{"compound": "Sr₂IrPtGa₄", "space_group": "Amm2", "method": "r2SCAN", "distance between the nearest iridium and gallium atoms [Å]": 2.55, "distance between the nearest platinum and gallium atoms [Å]": 2.59, "distance between the nearest strontium and iridium atoms [Å]": 3.06, "distance between the nearest strontium and platinum atoms [Å]": 3.07}
{"compound": "Fr₂NaYbI₆", "space_group": "Fm3̄m", "method": "r2SCAN+rVV10", "distance between the nearest ytterbium and iodine atoms [Å]": 2.98, "distance between the nearest sodium and iodine atoms [Å]": 3.06, "distance between the nearest francium and iodine atoms [Å]": 4.27}
{"compound": "Fr₃KCd₂F₉", "space_group": "P3̄m1", "method": "r2SCAN", "distance between the nearest cadmium and fluorine atoms [Å]": 2.15, "distance between the nearest potassium and fluorine atoms [Å]": 2.55, "distance between the nearest francium and fluorine atoms [Å]": 3.19}
{"compound": "tvalchrelidzeite (Hg₃SbAsS₃)", "method": "r2SCAN+rVV10", "distance between the nearest mercury and sulfur atoms [Å]": 2.41, "distance between the nearest antimony and sulfur atoms [Å]": 2.46, "distance between the nearest mercury and arsenic atoms [Å]": 2.49}
{"compound": "Co₂Pd₉Au", "space_group": "P4/mmm", "method": "r2SCAN", "distance between the nearest cobalt and palladium atoms [Å]": 2.67, "distance between nearest palladium atoms [Å]": 2.71, "distance between the nearest palladium and gold atoms [Å]": 2.74}
{"compound": "RbPb₂LaBr₈", "space_group": "P2/m", "method": "r2SCAN+rVV10", "distance between the nearest lanthanum and bromine atoms [Å]": 2.93, "distance between the nearest lead and bromine atoms [Å]": 2.95, "distance between the nearest rubidium and bromine atoms [Å]": 3.30}
{"compound": "NaCuMgF₆", "space_group": "P312", "method": "r2SCAN", "distance between the nearest copper and fluorine atoms [Å]": 1.89, "distance between the nearest magnesium and fluorine atoms [Å]": 1.98, "distance between the nearest sodium and fluorine atoms [Å]": 2.31}
{"compound": "C₇H₇ClN₂O₃", "space_group": "C2/c", "method": "r2SCAN+rVV10", "distance between the nearest hydrogen and oxygen atoms [Å]": 0.98, "distance between the nearest carbon and hydrogen atoms [Å]": 1.08, "distance between nearest nitrogen atoms [Å]": 1.10, "distance between the nearest carbon and oxygen atoms [Å]": 1.22, "distance between the nearest carbon and nitrogen atoms [Å]": 1.37, "distance between nearest carbon atoms [Å]": 1.38}